At the HSE06 hybrid DFT level, the strontium-nitrogen pair (SrHf–NO) in monoclinic HfO2 (P21/c) (remark: the host may rearrange around N_O–Sr_Hf(+4); N_O–Sr_Hf(+4) may not be converged; the host may rearrange around Sr_Hf(0)) shows a complex binding energy for (N_{O}–Sr_{Hf})^{4+} formed from N_{O}^{4+} + Sr_{Hf}^{0} (positive means attraction) of 1.89 eV.